Simulation summary

DFT (PBEsol) run on NaNiSe2 (C2/c), +1% biaxial strain in the (001) plane finished: average DOS within approximately ±0.2 eV of the Fermi level = 0.700 states/eV per atom, strain energy = 0.769 meV/atom, average in-plane normal stress (+ tensile, − compressive) = 0.632 GPa
DFT (LDA) run on As3 S1 Se2 (P-3m1), at 10 GPa finished: average DOS within approximately ±0.2 eV of the Fermi level = 0.454 states/eV per atom
DFT (r2SCAN) run on CaHfAg2Sn4 (P4/mmm) finished: average DOS within approximately ±0.2 eV of the Fermi level = 0.379 states/eV per atom
LDA (VWN) run on Be2Ge (Fm-3m) finished: average DOS within approximately ±0.2 eV of the Fermi level = 0.074 states/eV per atom
DFT (PBEsol) run on B3 C1 Nb3 Ta1 (R3m) finished: average DOS within approximately ±0.2 eV of the Fermi level = 0.287 states/eV per atom
DFT (PBEsol) run on Co1 Ge2 Si2 Ti1 (R3m) finished: average DOS within approximately ±0.2 eV of the Fermi level = 0.378 states/eV per atom
WC run on Hg1 Sr1 (Cmcm) finished: average DOS within approximately ±0.2 eV of the Fermi level = 0.940 states/eV per atom, mean carrier speed at the Fermi energy = 3.516 10⁵ m/s
DFT (PBE) run on N2 Ta1 V1 (P3m1), at 3 GPa finished: average DOS within approximately ±0.2 eV of the Fermi level = 0.421 states/eV per atom, mean carrier speed at the Fermi energy = 2.559 10⁵ m/s